Calculated properties

According to r2SCAN+rVV10, the reaction As-Se + NH3 → As-NH2 + H-Se of one molecule with one As-Se bond in a-As2Se3 (local geometry of one site selected for a low transition state: As–Se 2.46 Å, As–Se–As 91°, 3 Se nearest neighbours at the attacked As, 2 As at the leaving Se) (remark: a learned potential made the glass) has a zero-point contribution to the precursor-state energy (referenced to the gas-phase molecule and pristine glass) of 0.06 eV, a ZPE correction to the TS energy (relative to the gas-phase molecule and the empty glass) of -0.06 eV and a ZPE(products) − ZPE(free reactant molecule) − ZPE(empty glass) of -0.03 eV. At the r2SCAN+rVV10 level, the reaction Ge-Se + HBr → Ge-Br + H-Se of one molecule with one Ge-Se bond in a-GeSe2 (attack on Ge bonded to 4 Se, cleaving one typical 2.36 Å bond to Se that bridges 2 Ge at 102°) (remark: a learned potential made the glass) shows a zero-point contribution to the precursor-state energy (referenced to the gas-phase molecule and pristine glass) of 0.03 eV, a ZPE correction to the TS energy (relative to the gas-phase molecule and the empty glass) of 0.00 eV and a ZPE(products) − ZPE(free reactant molecule) − ZPE(empty glass) of 0.05 eV.